At the DFT (r2SCAN) level, HfTiNi2 [R-3m] shows an E_f of -0.39 eV atom⁻¹.